{"compound": "GeSe", "system": "isolated sheet, biaxial in-plane strain ε = +3%", "method": "r2SCAN+rVV10", "ionization potential [eV]": 4.82}
{"compound": "B1 InSe", "method": "PBEsol", "electronic DOS in a window of about ±0.2 eV centered on the Fermi energy [states/eV per atom]": 0.479, "average electron speed at the Fermi level [10⁵ m/s]": 8.808, "shear modulus (VRH average) [GPa]": 15.35, "E_VRH [GPa]": 42.43, "single-crystal elastic constant C11 [GPa]": 86.10, "single-crystal elastic constant C12 [GPa]": 46.99}
{"compound": "ordered Hf0.75Zr0.25O2", "space_group": "Amm2, #38", "system": "(100)-plane biaxial strain: +1.6%", "method": "PBE0@PBE", "theoretical lowest direct band-gap energy E_dir [eV]": 7.180}
{"compound": "WZrLi2O6", "space_group": "P4/m, #83", "method": "r2SCAN+rVV10", "remark": "doubtful", "harmonic mean of the directional hole effective masses [m_0]": 1.780}
{"compound": "GeSi2O6", "space_group": "C2, #5", "method": "PBE", "lattice parameter a [Å]": 8.803, "cell length b [Å]": 5.001, "cell length c [Å]": 5.587, "crystal density [g/cc]": 3.036, "average nearest-neighbor distance ⟨dNN⟩ [Å]": 1.656, "∠(a, c) of the conventional cell [deg]": 90.67}
{"compound": "ordered Hf1.5Ti1.5Al3C5", "space_group": "P3m1, #156", "system": "at a pressure of 10 GPa", "method": "rSCAN", "electronic DOS in a window of about ±0.4 eV centered on the Fermi energy [states/eV per atom]": 0.102}
{"compound": "chalcopyrite SnCdP2", "method": "PET-OMat-S (machine-learned potential)", "single-crystal elastic constant C44 [GPa]": 40.75, "ν (Hill average)": 0.274, "polycrystalline P-wave velocity [km s⁻¹]": 4.512, "polycrystalline shear wave velocity [km s⁻¹]": 2.519, "θD^el [K]": 281.1, "observed": "Debye temperature 264 K (chalcopyrite)"}
{"compound": "ordered In0.5Al0.5N", "space_group": "P3m1, #156", "system": "under uniaxial strain of +3% in the [0001] direction, other dimensions fixed", "method": "HSE06@PBE", "theoretical lowest direct band-gap energy E_dir [eV]": 1.099, "observed": "In0.5Al0.5N (alloy, wurtzite, P63mc): optical gap 2.56 eV (film, sputtered on sapphire, degenerate n-type 10^20-10^21 cm-3, Burstein-Moss shifted)"}